First-principles data

According to r2SCAN, monoclinic SrWAs₃ in C2/m, No. 12 has a mean distance from the Sr site to its 13 nearest neighbours of 3.486 Å.